Formula & Symmetry & System & Functional & Remark & Result \\
\hline
tetragonal ThRhSi3 & I4mm & - & DFT-r2SCAN & - & ratio of the second-largest to the largest principal plasma energy 1; solar absorptivity of a planar surface 45 %; luminous transmittance in daylight (200 nm film) 0.00 %; Q_LSP (−ε′/ε″) at 555 nm 0.00; reflectivity at 555 nm 55 %; 555 nm reflectivity contrast between light polarizations 0 points \\
monoclinic CuHg2InSe4 & Cm & - & DFT-HSE06 & - & net magnetization 0.00 μB/atom \\
GeSiO4 & P3121 & - & DFT-r2SCAN & - & D_calc 3.49 g/cm^3; energy above the lowest-energy combination of other phases 41 meV/atom; cohesive energy 5.70 eV per atom \\
monoclinic SrSn3S4 & Pm & - & the Bethe-Salpeter equation for an X-ray absorption spectrum (on r2SCAN's bands) & at one of S's 4 sites & BSE-calculated cross-section σ at the first peak of the sulfur K-edge NEXAFS spectrum 0.33 Mb \\
PbVO3 & P4mm & - & DFT-r2SCAN & - & E_form -2.13 eV per atom \\
Bi2MgO5 & Pbca & - & DFT-r2SCAN & - & E_form -1.54 eV per atom \\
tetragonal Ba3TiO5 & I4/mcm & - & r2SCAN0 & - & cell volume per atom 17.5 Å^3/atom \\
monoclinic LaCF & C2/m & - & DFT-HSE06 & - & theoretical band-gap energy 0.00 eV \\
tetragonal Ta2Sn & I4/mmm & - & r2SCAN, for the best-conducting or the mean polarisation & - & photon energy at which the interband ε2 reaches 1 for the best-conducting or the mean polarization 0.31 eV \\
monoclinic Ba6AgO2 & C2/m & (111) facet & DFT-r2SCAN & - & specific surface energy 0.30 J m-2 \\
orthorhombic Bi2TiO5 & Cmc2_1 & - & DD-RSH-CAM with spin-orbit coupling & - & theoretical band-gap energy 4.41 eV \\
Ca2MoO4 & Pbam & - & DFT-HSE06 & without LO-TO splitting & maximum zone-center phonon frequency (no LO-TO splitting) 676 cm⁻¹ \\
hexagonal Ta2BS & P6_3/mmc & - & DFT-r2SCAN & - & cell volume per atom 14.0 Å^3/atom \\
Na3LaO3 & Pm-3m & - & a thermal average over PBEsol's bands (fitted to HSE06's) & - & n-type conductivity effective mass from HSE06 bands 0.462 m₀ \\
RbLiO & Pnma & - & DFT-HSE06 & - & theoretical band-gap energy 3.83 eV \\
hexagonal LuAl3C3 & P6_3/mmc & - & DFT-HSE06 & - & theoretical minimum direct band gap 2.00 eV; D_calc 5.72 g/cm^3; energy above the lowest-energy combination of other phases -89 meV/atom \\